DFT results

[r2SCAN ΔSCF on r2SCAN+rVV10 geometries] amorphous HfO2 with 6.7 OH groups/nm², surface Hf atom (bonded to 6 O, and to N of the adsorbate; 1.4 Å below the adsorbate-free surface's top heavy atom) beside intact adsorbed ZrCp(NMe2)3, at a coverage of 0.84/nm² (remark: its lab check passed, but had no case like this; one small patch, and a learned potential made the glass; a bond of the surface opens; less sure for a transition metal in a compound): Hf 4f7/2 core-level shift with respect to the substrate line = 0.56 eV, initial-state part of BE(Hf 4f7/2) − BE(substrate Hf 4f7/2) = 0.44 eV, Hf 4f7/2 final-state shift vs. the substrate line = 0.12 eV